Simulation summary

According to SevenNet-l3i5 (machine-learned potential), LaLiOSe (No. 129) has a V/N of 19.2 Å³/atom.